Computed values

Formula & Space group & Case & Theory & Remark & Result \\
\hline
Bi$_{2}$MgCa & P4/nmm & - & r²SCAN+rVV10 & - & ΔE$_{f}$ -0.64 eV per atom \\
V$_{2}$Ta$_{2}$C$_{3}$ & C2/m & (31-1)-oriented surface & DFT (r2SCAN) & - & work function Φ 3.93 eV \\
AlInO$_{3}$ & R-3 & temperature: 300, grain: 20 & DFT (r2SCAN) & - & largest eigenvalue of κ$_{lat}$ (r2SCAN, phonon BTE, T = 300 K) 14.47 W/m-K; directionally averaged lattice thermal conductivity κ$_{l}$ at 300 K for a monoisotopic composition (Peierls–Boltzmann equation, r2SCAN) 13.35 W/m-K; four-phonon (4ph) share of scattering among the phonons responsible for heat transport at 300 K from the Peierls–Boltzmann equation in r2SCAN 3.3 %; phonon mean-free-path at a normalised accumulated thermal conductivity of 0.5 at 300 K (Peierls–Boltzmann equation, r²SCAN) 97.4 nm; κ$_{lat}$ along the a axis at 300 K from the phonon Boltzmann equation in r2SCAN 12.77 W/m-K; r2SCAN lattice thermal conductivity κ$_{L}$ in the b direction at 300 K from the phonon Boltzmann equation 12.77 W/m-K \\
beta-Mo$_{2}$HfO$_{8}$ & C2/c & - & BSE on r²SCAN & - & O K-edge XLD 2.30 Mb; Bethe-Salpeter exciton binding energy E$_{b}$ of the first O 1s absorption peak 1.8 eV \\
CdInAsS & R3m & - & DFT (r2SCAN) & - & ΔE$_{f}$ -0.58 eV per atom \\
2H-FeAgO$_{2}$ & P6$_{3}$/mmc & - & Boltzmann equation in r²SCAN+U & without scattering by spins & lattice thermal conductivity anisotropy κ$_{max}$/κ$_{min}$ at 300 K (r2SCAN+U) 1.52; smallest principal value of the r2SCAN+U lattice thermal conductivity tensor at 300 K 17.87 W/m-K; average lattice thermal conductivity at 300 K from the Boltzmann transport equation with r2SCAN+U 20.99 W/m-K \\
BiInS & C2/m & - & BSE on r²SCAN & - & S K-edge XLD 0.18 Mb; Bethe-Salpeter exciton binding energy E$_{b}$ of the first S 1s absorption peak -0.6 eV \\
Ir$_{3}$Ni$_{8}$ & C2/m & - & DFT (r2SCAN) & - & mass density 13.53 g/cm^3; energy above the lowest-energy combination of other phases 48 meV atom⁻¹; cohesive energy E$_{c}$ 5.29 eV per atom; N(E$_{F}$) 1.31 per eV per atom \\
In$_{2}$Cu$_{2}$SiS$_{6}$ & Cc & - & DFT (r2SCAN) & - & largest eigenvalue of κ$_{lat}$ (r2SCAN, phonon BTE, T = 300 K) 1.25 W/m-K \\
GeNb$_{2}$O$_{6}$ & C2/c & - & hybrid DFT (HSE06) & - & calculated VBM–CBM gap 2.88 eV \\
CoTlF$_{5}$ & C2/c & - & r²SCAN, harmonic & - & softest optical mode frequency at the Γ point (r2SCAN, negative for an unstable mode) -14 cm⁻¹; highest q = 0 phonon frequency from the analytic part of the r2SCAN dynamical matrix 507 cm⁻¹; minimum r2SCAN phonon frequency at cell-doubling zone-boundary points (negative if imaginary) -20 cm⁻¹; frequency of the leading phonon instability in r²SCAN (negative, 0 if no mode is unstable) -20 cm⁻¹; upper limit of the r2SCAN phonon spectrum 507 cm⁻¹ \\
triclinic V$_{2}$NiO$_{6}$ & - & - & hybrid DFT (HSE06) & - & mean free path above which phonons carry half of the heat at 300 K (Boltzmann transport, HSE06) 24.4 nm; Γ$_{4ph}$/Γ$_{total}$ of heat-carrying modes (300 K, BTE, HSE06) 7.9 % \\